compound, symmetry, system, method, result
NbTi₄N₅, No. 71, "(001) surface plane, slab thickness = 7.6 Å", PET-OMat-S (machine-learned potential), γ_surf 2.53 J m⁻²
CuZrSiAs, No. 129, "Sn at the As position, 1 of 8 replaced", PBEsol, energy of substitution 1.32 eV
Al₂GaAsSb₂, No. 44, "(010) surface plane, slab thickness = 12.7 Å", r2SCAN, electron affinity (EA) 4.27 eV
SnGe₂STe₂, No. 156, -, PET-MAD-S 1.6 (machine-learned potential), volume per atom 27.4 Å^3/atom